Calculated properties

Task: estimate the LAK with a full core hole on r2SCAN geometries result for a hydroxyl's O at interstitial H (charge +1) in amorphous ternary oxide containing gallium and zinc in a mole ratio of 5 to 1 (remark: such values missed their lab check; a learned potential made the glass; some sites include a lasting rearrangement of the glass).
Answer: O K-edge XAS centroid (528–548 eV, 1 eV broadening, calibrated to the measured ZnO peak), averaged over the 3 sites bonded to 2 Ga and 1 Zn 539.36 eV, O K-edge XAS centroid (528–548 eV, 1 eV broadening, calibrated to the measured ZnO peak), averaged over the 4 sites bonded to 1 Ga and 1 Zn 539.42 eV, O K-edge onset shift relative to the same atom without the defect, averaged over 33 sites 1.87 eV, minimum signed shift among 33 sites of the O K-edge NEXAFS onset from that of the same atom in the defect-free cell 0.89 eV, shift in the O K-edge onset energy relative to the same atom in the defect-free structure, highest value among 33 sites 3.09 eV and 1σ scatter of the energy shift of the O K-edge XAS onset over 33 sites 0.50 eV

Task: estimate the rev-vdW-DF2 result for the reaction HfCp(NH)Cl* → Hf(NH)Cl* + (Cp)* on Hf/N-terminated HfN(100) (remark: this method missed its lab check; the barrier may be too low, as DFT didn't follow the whole path; a much lower path may exist; DFT didn't follow the whole path).
Answer: E_a from the adsorbed reactant 1.47 eV

Task: estimate the rev-vdW-DF2//r2SCAN+rVV10 result for the removal of one surface atom as InF(g) on initially bare InP(110), after adsorbing 16.3 F per nm² (1.47 nm² cell) (remark: not checked against measurements; a rebuilt layer, which a real surface needn't reach; an upper bound).
Answer: E_removal (easiest site found, any ligands from the surface) 3.63 eV

Q: What does PBEsol ΔSCF on r2SCAN+rVV10 geometries give for a Cl atom (bonded to Si, and to Ni of the surface) of intact adsorbed SiMe2Cl2 on clean NiSi(010) (Pnma setting, b the shortest axis) (θ = 0.89 nm⁻²) (remark: its lab check passed, but had no case like this; the thin slab distorts; the surface is metastable, as it has a lower form; at best metastable, as a reacted form is lower)?
A: The Cl 2p3/2 binding energy (referenced to the Fermi level, calibrated to one measured line) is 200.34 eV.

Q: What does harmonic transition-state theory on r2SCAN+rVV10//rev-vdW-DF2 give for the reaction RhCl3* → RhCl2* + Cl* on Si-terminated MnP-type RhSi(011) (axes b < a < c) precovered with 12.6 Si per nm² (1.58 nm² cell) (remark: the same calculation in rev-vdW-DF2 missed its lab check on clean surfaces' barriers; the surface itself rearranges; the layer rearranges into a higher form than its reference, and a lower one may exist; the search may have missed a lower arrangement of the layer; only an estimate, as no saddle converged; may be too fast, as any rise to the separated fragments isn't counted)?
A: The reactive sticking coefficient at 300 °C (log10) is 0.0.

Q: What does rev-vdW-DF2 give for HCl on the Al/Co-terminated (110) surface of CoAl at an initial H coverage of 6.6 atoms nm⁻² (cell cross-section 0.91 nm^2)?
A: The intramolecular Cl–H bond length of the adsorbed species is 1.33 Å.

Q: What does r2SCAN+rVV10 give for the reaction Hf-O + H2S → Hf-SH + H-O of one molecule with one Hf-O bond in glassy HfO2 (a single typical 2.01 Å bond between the attacked Hf (bound to 5 O) and the leaving O (bound to 3 Hf, angles to the bond 104° and 137°)) (remark: this method missed its lab check on reaction energies; a learned potential made the glass; other bonds change too; the search is unsure in glasses with a metal; the attacked bond doesn't fully break)?
A: The energy of reaction from the separated gas molecule and glass, negative when energetically favored is 2.39 eV.

Task: estimate the r2SCAN on HSE06 geometries result for C replacing O in β-Ga2O3 (charge -1, spin 1/2, on the O site with 3 Ga at a mean 1.87 Å, about Cs symmetry, nucleus: O with 3 Ga at 1.84 to 1.95 Å, 2.77 Å from the atom with the most spin) (remark: in a test radical the isotropic part was over 25% off the all-electron value).
Answer: a_iso(¹⁷O) -33.3 MHz and ¹⁷O anisotropic hfi parameter (A∥ − a)/2 -7.39 MHz

Q: What does PBEsol ΔSCF on r2SCAN+rVV10 geometries give for a C atom (bonded to 2 H, O and C; C-O 1.47 Å, C-C 1.51 Å; one of 2 alike) of intact adsorbed Si(OEt)4 on O-covered Mo(110) (0.50 ML, threefold sites, 2×1) (θ = 0.89 nm⁻²) (remark: its lab check passed, but had no case like this; at best metastable, as a reacted form is lower)?
A: The C 1s binding energy (referenced to the Fermi level, calibrated to one measured line) is 286.33 eV.

Q: What does optB88-vdW on rev-vdW-DF2 geometries give for an ordered monolayer of the amine C10H6F17N (R-NH2 → RNH2*, R = 1H,1H,2H,2H-perfluorodecyl) on clean iridium (111) surface (coverage 2.24 molecules nm⁻², 1 per surface cell) (remark: this kind of calculation missed its lab check; such changes were mostly too negative; noisy by about 0.05 eV)?
A: The work-function modification Δϕ due to the coating is -1.35 eV.

Task: estimate the RPBE//rev-vdW-DF2 result for the elementary step CHOH* + * → COH* + H* on Rh(100).
Answer: E_a from the adsorbed reactant 0.30 eV

Task: estimate the DFT-r2SCAN result for the F-vacancy pair (F_{O}–V_{Sc}) in bixbyite O3Sc2 (net charge -2, on the scandium lattice site with 6 Sc–O bonds of 2.12 Å).
Answer: mean QTAIM charge q(O) of 2 atoms 2.4 Å from the centre of the defect -1.31 e, mean QTAIM charge q(Sc) of 2 atoms 2.5 Å from the centre of the defect 2.07 e, mean QTAIM charge q(O) of 2 atoms 2.8 Å from the centre of the defect -1.31 e, Bader charge of one Sc atom 2.9 Å from the defect center 2.07 e, mean QTAIM charge q(O) of 2 atoms 3.2 Å from the centre of the defect -1.39 e and Bader charge of one Sc atom 3.2 Å from the defect center 2.06 e

Q: What does DFT-HSE06 give for an O-vacancy defect close to the Al2O3-on-InP(001) interface (InP termination: In) (3.5 Å into the amorphous Al2O3 from interface 1, the upper cation-terminated (001) face of InP against Al2O3, at a site bonded to 3 Al) (remark: one site in one model; includes a wider rearrangement of the stack; a lower structure may be missing; this method missed its lab check)?
A: The effective correlation energy U_eff at charge state +1 is -1.77 eV.

Q: What does DD-RSH-CAM give for Sb replacing In in tetragonal ordered In0.5Al0.5P (#115)?
A: The zero-phonon transition energy for electron capture by the q = +2 defect is 1.28 eV, the Franck-Condon shift d_FC for capture of an electron by a center of charge +2 is 0.29 eV, the ⟨ħω⟩ (e⁻ capture, initial q = +2) is 37 meV, the lower-bound Huang-Rhys factor for capture of an electron by the defect with charge +2 is 7.7, the configuration-coordinate crossing-point barrier for electron capture by the +2 charge state is 0.86 eV and the luminescence band maximum for radiative capture of an electron by the defect with charge +2 is 0.99 eV.

Task: estimate the PBEsol on HSE06 geometries result for interstitial O (charge 0; 5.3 Å into the amorphous InGaZnO4 from the interface; nearest its centre are O at 0.0 Å, O at 1.4 Å and Ga at 1.9 Å) in a stack of amorphous Al2O3 on amorphous InGaZnO4 (remark: atoms' shifts narrowly missed their lab check; one small model of the interface; includes a wider rearrangement of the stack).
Answer: defect-induced initial-state O 1s core-level shift for one atom 1.4 Å from the defect center 1.14 eV, defect-induced initial-state Ga 2p core-level shift for one atom 1.9 Å from the defect center 0.12 eV, defect-induced initial-state In 3d core-level shift for one atom 2.3 Å from the defect center -0.03 eV, defect-induced initial-state O 1s core-level shift for one atom 2.6 Å from the defect center -0.13 eV, defect-induced initial-state O 1s core-level shift for one atom 2.7 Å from the defect center 0.00 eV and defect-induced initial-state O 1s core-level shift for one atom 2.8 Å from the defect center 0.19 eV

Task: estimate the DFT-r2SCAN result for an Mg atom occupying an Zr site in amorphous Ru50Zr50 (site-averaged) (remark: a learned potential made the glass).
Answer: electrons lost by Mg according to Bader charge analysis 1.55 e, Bader volume of Mg 6.0 Å^3, on-site magnetic moment of Mg 0 μ_B and shortest Mg–X distance (X = any atom) 2.69 Å

Task: estimate the DFT-r2SCAN result for the jump of one host Si atom into a neighboring Si vacancy in hexagonal Si3Ti5 (#193) (hop length 3.97 Å, hop vector (0.39, 0.61, 0) in units of the lattice vectors a, b, c) (remark: not checked against measurements; not relaxed in its magnetic state; another atom leaves its site on the way).
Answer: migration barrier 5.42 eV

Q: What does LAK on r2SCAN geometries give for an O atom (bonded to 2 In and 2 Zn; 3.83 Å from the defect) at an O vacancy holding two H (charge +2; as one H on metal and a hydroxyl; the missing O was bonded to 3 In and 1 Zn; nearest metals Zn at 1.7 Å, In at 2.0 Å, In at 2.6 Å, In at 3.0 Å and In at 3.6 Å) in amorphous ternary oxide containing indium and zinc in a mole ratio of 1 to 3 (remark: such values missed their lab check; a learned potential made the glass)?
A: The ¹⁷O C_Q is 2.17 MHz.

Task: estimate the HSE06 on r2SCAN geometries result for an O atom (bonded to 2 In and 1 Zn; to 3 In and 1 Zn without the defect; 3.88 Å from the defect) at interstitial H (charge -1; as a hydroxyl; nearest metals Zn at 2.4 Å, In at 2.6 Å, In at 2.7 Å, In at 3.0 Å and In at 3.3 Å) in amorphous multicomponent oxide with In, Ga and Zn cations in a mole ratio of 4:1:1 (remark: such values missed their lab check; a learned potential made the glass; metals trap two of the electrons, and in HSE06 such forms are almost never as stable as charge +1; includes a lasting rearrangement of the glass; the sign means little, as η is near 1).
Answer: ¹⁷O C_Q 4.50 MHz

Q: What does DD-PBE0 give for nitrogen substituting for oxygen in amorphous gallium zinc oxide with Ga:Zn = 1:1 (for E_F at the conduction band minimum and ½N2 and ½O2 reservoirs, at the oxygen site formerly bound to gallium at 1.85 and 1.89 Å and zinc at 2.12 and 2.25 Å) (remark: a learned potential made the glass; not checked against measurements, and a related check on crystals missed; a single hole may be bound too weakly; one site in one model)?
A: The defect formation energy E^f[X^q] for q = 0 is 4.78 eV.

Task: estimate the HSE06-D3(BJ)//r2SCAN+rVV10 result for the ligand transfer F* + Sn(CH3)4 → CH3* + SnF(CH3)3, which hands CH3 to a top Li atom (originally bonded to 5 F) on LiF(100) (1.18 nm² cell) (remark: r2SCAN+rVV10 missed its lab check on barriers; a lower path may exist).
Answer: reaction barrier with respect to the adsorbed reactant 2.85 eV, transition state energy with respect to the separated reactants 2.21 eV, reverse activation barrier relative to the adsorbed products 0.38 eV and overall barrier height with desorption, max(E_j − E_i) for state j after state i 3.07 eV

Task: estimate the DFT-r2SCAN result for Ag interstitial in a-HfO2 (net charge +1, mean of the cells) (remark: not checked against measurements; a learned potential made the glass; a lower path may be missing; the glass settles at the lowest site, which raises the barrier).
Answer: overall barrier to travel 10 Å from the most stable position 2.74 eV

Q: What does r2SCAN with HSE06 band edges + a polaron self-interaction correction give for Sc on Zn's site in zinc-blende ZnSe (F-43m) (remark: less sure for a partly filled d or f shell; the host's gap may be too narrow; this method missed its lab check)?
A: The E(1+/0) - E_VBM is 2.28 eV and the E_CBM - E(1+/0) is 0.14 eV.

Q: What does HISS + transition-state theory with r2SCAN prefactors give for a-In-Ge-O (In:Ge = 5:1) containing an H_i defect (averaged across samples) (remark: a learned potential made the glass; the activation energy is too high, to judge by measurements on In-Ga-Zn oxides)?
A: The activation energy for defect diffusion (charge +1, 100–400 °C) is 1.18 eV.